DFT results

At the DFT-r2SCAN level, rhombohedral Pd3Se2 (R32, rhombohedral) (P = 5 GPa) shows a lowest q = 0 optical phonon frequency ν_opt (minus sign if imaginary) of 124.2 cm-1.
According to WC, Na2CdSTe (P3m1) (+3.38% shear strain between [1-100] and [0001]) has a calculated min. direct gap of 1.210 eV.
According to MACE-MPA-0 (machine-learned potential), tetragonal PtPdNi2Si2 (P4mm, tetragonal) (+1.6% strain along the [001] axis, no transverse cell relaxation) has a strain energy E_s of 3.080 meV per atom and an axial stress under uniaxial loading (tensile positive) of 4.696 GPa.
At the PET-OMat-S (machine-learned potential) level, ZrHf2CN2 (Imm2) shows a volume per atom of 12.1 Å^3/atom.
According to r²SCAN+SOC, hexagonal Sc2GeTe (P6_3/mmc, hexagonal) has a density of states within about 0.2 eV of the Fermi energy of 0.159 states/eV per atom.
At the DFT-r2SCAN level, MnAlSn (Pnma) shows a mass per unit volume of 7.268 g cm⁻³, an average nearest-neighbour interatomic distance of 2.611 Å, an a-axis lattice constant of 6.534 Å, a length of lattice vector b of 3.252 Å, a c-axis length of 8.630 Å and an average distance from the Sn site to its 14 nearest neighbors of 2.923 Å.
At the PET-MAD-S 1.6 (machine-learned potential) level, hexagonal Ti2PtPdGa2 (P-6m2, hexagonal) shows a Voigt–Reuss–Hill shear modulus of 53.32 GPa, a Young's modulus (Voigt–Reuss–Hill average) of 142.9 GPa, a C11 of 269.9 GPa, a C12 of 132.0 GPa, a C13 of 95.75 GPa and a C33 of 187.9 GPa.
At the DFT-PBEsol level, tetragonal NaTaN2 (I-42d, tetragonal) (remark: doubtful) shows a harmonic mean of the directional hole effective masses of 1.323 m_e.
According to DFT-r2SCAN, InSn2 (Pnnm) (remark: doubtful: it relaxed to a cell whose proportions differ from the given one's by over 8%) has a ΔE_f of 0.19 eV/atom.
At the revTPSS level, Ag2CdVTe4 (I-42m) (remark: doubtful: it includes the strain energy of another functional's geometry) shows a ΔE_f of -0.03 eV/atom.
At the rVV10 level, L12 TiPd3 (-2% biaxial strain parallel to (001)) shows a density of states within about 0.2 eV of the Fermi energy of 0.655 states/eV per atom, an average Fermi velocity of 1.933 10⁵ m/s, a strain energy E_s of 11.06 meV per atom and a direction-averaged in-plane stress σ_ip (positive for tension) of -5.645 GPa.
At the HSE12 level, Cs4Ca2TeS3 (Cm) shows a volume per atom of 41.3 Å^3/atom.
According to DFT-r2SCAN, trigonal Nb3VW2 (P3m1, trigonal) has a mass per unit volume of 11.76 g cm⁻³, an average nearest-neighbour interatomic distance of 2.742 Å, an a-axis lattice constant of 4.525 Å, a c-axis length of 5.555 Å, an average nearest-neighbor distance around V (CN = 14) of 2.948 Å and an average nearest-neighbor distance around Nb (CN = 14) of 2.960 Å.
According to DFT-r2SCAN, trigonal Cd4HgZnSe6 (P3m1, trigonal) (remark: without LO-TO splitting) has a maximum zone-center phonon frequency (no LO-TO splitting) of 221 cm-1.
According to SevenNet-l3i5 (machine-learned potential), orthorhombic NiCu (Amm2, orthorhombic) has a volume per atom of 11.2 Å^3/atom.
According to SCAN+rVV10, TaS2H (R3m) (remark: doubtful) has an electron effective mass m* of 0.65 m_e.